DFT results

ωB97X-D3(BJ) run on reactant complex (RC) for the ligand-exchange reaction HfH2Cl2 + BH3 → HfH3Cl + BH2Cl in the gas phase, multiplicity: singlet finished: Hf-Cl distance (bond that the reaction breaks) = 2.33 Å, Hf-Cl Mayer bond order (bond that the reaction breaks) = 1.17, B-H distance (bond that the reaction breaks) = 1.26 Å, B-H Mayer bond order (bond that the reaction breaks) = 0.66, Hf-H distance (bond that the reaction forms) = 2.09 Å, Hf-H Mayer bond order (bond that the reaction forms) = 0.30
optB88-vdW on rev-vdW-DF2 geometries run on adsorbate-free Co(0001) surface, ordered monolayer of the thiol C11H25NS (R-SH → RS* + ½ H2, R = 11-aminoundecyl), 5.44 molecules/nm², 2 per cell (remark: not checked against measurements) finished: reaction energy per molecule (from the uncoated surface and the gas, negative if favourable) = -3.00 eV
r²SCAN run on WS2, S recoil, 2H polytype, 3 W bonds, 150-atom cell, 0 K, lattice relaxed with r2SCAN+rVV10, recoil direction [0.7 0.3 -1 0.48], 31° from a bond, straight path passing 0.8 Å from the S atom 4.4 Å ahead, single trajectory, initial kinetic energy 56.3 eV (remark: not checked against measurements) finished: potential energy over the perfect crystal's (at the trajectory's highest frame) = 40.74 eV
r2SCAN ΔSCF on r2SCAN+rVV10 geometries run on fluorinated wurtzite ZnO(10-10), with 11.9 F per nm², surface O atom (bonded to 4 Zn; 1.6 Å below the adsorbate-free surface's top heavy atom) beside intact adsorbed iPrOH, coverage 0.75 per nm² (remark: its lab check passed, but had no case like this; the surface is metastable, as it has a lower form; a bond of the surface opens) finished: core-level O 1s binding energy (from the vacuum level of the adsorbate-free surface, calibrated to one measured line) = 537.28 eV, core-level O 1s binding-energy shift (relative to the substrate's own line) = 0.11 eV, initial-state part of the O 1s shift (relative to the substrate's own line) = -0.14 eV, final-state (screening) part of the O 1s shift (relative to the substrate's own line) = 0.25 eV
HSE06 run on sapphire (Al2O3), Al-site Ir, charge -3, spin 1/2, about C1 symmetry, nucleus: O with 3 Al at 1.78 to 1.88 Å, 2.55 Å from the atom with the most spin (remark: this charge is never the stable one) finished: net p spin on the atom (in its PAW sphere) = 0.013 electrons
vdW-DF2 run on SiMe2(NMe2)2 adsorbed on θ-TaN(0001), with a full layer of NH in the places of the next N, associative (non-dissociative) adsorption at 1.12 nm⁻² (remark: not checked against measurements; an idealized termination) finished: adsorption energy (negative if bound) = -0.59 eV
r²SCAN run on bixbyite In2O3 (Ia-3), O-site Te, N↑ − N↓ equivalent to 0 μB at q = +6 and 1 μB at q = +5, higher-lying local minimum at q = +6 (remark: it has rearranged away from the named sites; a lower state was found; one charge is never the lowest (negative U); an unsure charge correction; this method missed its lab check) finished: transition level above valence band (+6/+5) = 0.52 eV, transition level below conduction band (+6/+5) = 1.15 eV
PW6B95-D3(BJ)//ωB97X-D3(BJ) run on the reactant complex of the gas-phase ligand exchange InF3 + Si(CH3)3(N(CH3)2) → In(N(CH3)2)F2 + SiF(CH3)3, singlet (remark: not checked against measurements) finished: enthalpy at 298 K relative to the separated reactants = -159.6 kJ/mol